Calculated properties

Formula & Space group & System & Theory & Remark & Result \\
\hline
C & Fd$\bar{3}$m, No. 227 & substitutional selenium dopant (Se$_{\mathrm{C}}$), charge -1, spin 1/2, about Cs symmetry, nucleus: C with 3 C at 1.51 to 1.52 Å and 1 Se at 1.87 Å, 1.87 Å from the atom with the most spin, the lower in isotropic coupling's size of 2 such & r2SCAN on HSE06 geometries & this charge is never the stable one; probably depends on the cell's size & net spin within the atom's Voronoi cell 0.074 electrons \\
outward hopping of atomic oxygen at Si-terminated tetragonal WSi$_{2}$(112) & - & the most weakly bound atom of an adsorbed layer of 4.8 O atoms/nm² (4 per cell), with the others left on the surface, from its most stable site 2.15 to 4.3 Å deep to that up to 2.15 Å deep & r2SCAN+rVV10 on rescaled rev-vdW-DF2 geometries & not checked against measurements; a lower route may have been missed & overall energy barrier without zero-point correction 0.76 eV \\